DFT results

SrZn₂InGa(100) surface (I4mm), 6.6 Å film by r2SCAN+SOC (remark: doubtful: it includes the strain energy of another functional's geometry) -> surface energy per unit area 0.9 J/m^2
RuCoCu(101̄0) surface (P3̄m1), 4.5 Å film by r2SCAN meta-GGA (remark: doubtful: it includes the strain energy of another functional's geometry) -> surface energy per unit area 2.4 J/m^2